Simulation summary

compound  system  functional  remark  areal density of contacts from the film's Zr to the electrode's Mo [per nm²]  shortest length of contacts from the film's Zr to the electrode's Mo [Å]  mean length of contacts from the film's Zr to the electrode's Mo [Å]
ferroelectric Pca2_1 Hf$_{0.5}$Zr$_{0.5}$O$_2$(001) film sandwiched between Mo(110) electrodes under short-circuit conditions  6 cation planes thick, ordered alloy, bcc Mo strained to fit the film, abrupt single-domain model, polarization counted from cubic fluorite, at the interface that the polarization points away from  r²SCAN+rVV10  not checked against measurements  13.9  2.93  3.41